SnGe3 [P63mc], Al substituting for Sn, 25% Al by optB88-vdW → density of states within about 0.4 eV of the Fermi level 0.181 states/eV per atom
triclinic Ti2NbN3 [P-1, #2] by r2SCAN meta-GGA → density of states within about 0.4 eV of the Fermi level 0.406 states/eV per atom